Calculated properties

LaBiO<sub>3</sub> in R3c, rhombohedral by hybrid DFT (HSE06) => theoretical direct band gap 4.48 eV
Na<sub>2</sub>TiTeO<sub>6</sub> in R3, rhombohedral by r2SCANh => theoretical direct band gap 4.30 eV, theoretical electronic band gap E<sub>g</sub> with SOC included 4.20 eV, density 4.30 g cm⁻³, E<sub>hull</sub> (compound itself excluded from the hull) -40 meV per atom
Ba3CaTiWO9 in P63mc by hybrid DFT (HSE06) => theoretical direct band gap 4.52 eV, density 6.13 g cm⁻³, E<sub>hull</sub> (compound itself excluded from the hull) 13 meV per atom
thallium tetrafluoroaluminate in C2/c, monoclinic by PBE0 => theoretical direct band gap 6.37 eV, density 6.00 g cm⁻³, E<sub>hull</sub> (compound itself excluded from the hull) -12 meV per atom; vs measured: TlAlF4 (tetragonal, P4/mmm): density 6.09 g/cm³